1. bare, unpassivated (001) surface of the C54 polymorph of TiSi2, Ti atom (bonded to 4 I, and to 2 Si and 2 Ti of the surface) of intact adsorbed TiI4, adsorption density 0.64 nm⁻²: r²SCAN ΔSCF on r²SCAN+rVV10 geometries (remark: not checked against measurements; the thin slab distorts; the surface is metastable, as it has a lower form; partly dissociated, with a bond stretched by over 18%; less sure for a transition metal in a compound) core-level Ti 2p3/2 binding-energy shift (relative to Ti bonded to 4 I in gaseous titanium tetraiodide, after adding the adsorbate-free surface's work function) -5.09 eV, initial-state part of the Ti 2p3/2 shift (relative to Ti bonded to 4 I in gaseous titanium tetraiodide, after adding the adsorbate-free surface's work function) -2.45 eV, final-state (screening) part of the Ti 2p3/2 shift (relative to Ti bonded to 4 I in gaseous titanium tetraiodide, after adding the adsorbate-free surface's work function) -2.64 eV
2. chlorinated rutile TiO2(110), with 2.6 terminal Cl and 2.6 bridging Cl per nm², surface Ti atom (bonded to 5 O, and to O of the adsorbate; 2.7 Å below the adsorbate-free surface's top heavy atom; one of 2 alike) beside intact adsorbed RuO4, adsorption density 0.87 nm⁻²: HSE06 ΔSCF on r²SCAN+rVV10 geometries (remark: its lab check passed, but had no case like this; the substrate's Ti line converged slowly; less sure, as electrons probably drifted into a level that the hole pulls down; less sure for a transition metal in a compound) E_B(Ti 2p3/2) − E_B(substrate Ti 2p3/2) -0.23 eV
3. pristine TiN (100) facet, surface Ti atom (bonded to 5 N, and to Cl and W of the adsorbate; level with the adsorbate-free surface's top heavy atom) beside reacted WCl6 (split into Cl4W (on N and Ti) and 2 × Cl (on Ti)), adsorption density 0.86 nm⁻²: RPBE ΔSCF on r²SCAN+rVV10 geometries (remark: its lab check passed, but had no case like this; other products may be lower) E_B(Ti 2p3/2) − E_B(substrate Ti 2p3/2) 0.06 eV